Simulation summary

DFT-PBEsol predicts that a neutral O interstitial in Ca8Y (I4/mmm) (27-atom cell, Ca-rich) has a ΔE_f of -5.5 eV.